{"formula": "BiHgCsF6", "sg": "P312", "xc": "HSE12+SOC", "calculated minimum vertical band gap [eV]": 5.212}
{"formula": "Ga4Pd4Y3", "sg": "C2/m", "xc": "DFT-PBEsol", "density of states within about 0.4 eV of the Fermi energy [states/eV per atom]": 0.550}
{"formula": "SrCa5Zn6", "sg": "Cmmm", "case": "(010) surface, 7.8 Å film", "xc": "HSE12", "calculated bandgap energy [eV]": 0.00}
{"formula": "Cu2Fe2Zr3P4", "sg": "P-3m1", "case": "Ta_Zr (next to 6 Cu and 6 P), 1 in 9", "xc": "PET-OMat-S (machine-learned potential)", "energy of substitution [eV]": 2.15}